Calculated properties

At the r2SCAN level, Ca2Sb2Sr [P-3m1, #164] shows a compression modulus of 33 GPa.
According to r2SCAN+rVV10, HfN4Ti2 [Cmcm, #63] has a compression modulus of 273 GPa.